{"formula": "Y4NiMn3O12", "sg": "P-1, No. 2", "case": "transition: Curie", "xc": "HSE06 fit to orders, Monte Carlo", "remark": "from a doubtful fit", "Curie temperature by the fit to orders in HSE06 [K]": 125}